Compound; Space group; Method; Bulk modulus [GPa]
In1 Ti2; P6₃/mmc; PET-OMAD-S (machine-learned potential); 105
Ag1 Al3 Ti1; P3m1; HSE06; 92
magnesium telluride (MgTe); R3m; PBEsol; 36
In2BiSe; R-3m; PBEsol; 53
Br2 Cs1 F1 H1 Rb3; Pm; PBEsol; 11
Al1 O5 S1 Sb1 Zn2; P1; PBEsol; 127
VNiPt2; P4/mmm; PBEsol; 259
Mo3 V1; Immm; HSE06; 272
Nb1 Ru1 Ta1 V1; P4mm; PBEsol; 229
Al2 Sn1 Te1; I4̄2d; PET-MAD-S 1.6 (machine-learned potential); 41
Cu1 O1 Sc1 Se1; P4/nmm; PET-OMat-S (machine-learned potential); 87
Cs6 O1 S2; P3̄m1; PBEsol; 19
Co4 Nb3 V1; I4/mmm; PET-OMat-S (machine-learned potential); 196
Ag2 La1 Zn1; R3̄m; MACE-MPA-0 (machine-learned potential); 65
Na3CuAgAuC6; Cm; B3LYP; 39
Au1 Cu1 Ni2 Sn8; I4/mmm; PBEsol; 85
As1 Ca2 N8 P3; P1; PBEsol; 98
Ag2 Al1 Ga1 Te6 Zn2; P1; PBEsol; 49
Cd2 Ge1 Te4; I4̄; HSEsol; 31
Al3 Nb1 Pt1 Ti1; Amm2; PET-OMat-S (machine-learned potential); 140
Ga2 Se1 Si1; I4̄2d; PBEsol; 63
Co4 Mn1 Mo3; I4/mmm; MACE-MPA-0 (machine-learned potential); 184
Ag1 Cs1 Se1; P6₃/mmc; PET-MAD-S 1.6 (machine-learned potential); 29
ZrTeH2; R3m; MACE-MPA-0 (machine-learned potential); 88